Calculated properties

## C12H8AgN5O3 (C2)
r2SCAN+rVV10 results
remark: doubtful: it includes the strain energy of another functional's geometry
formation energy from the elements: 0.0 eV atom⁻¹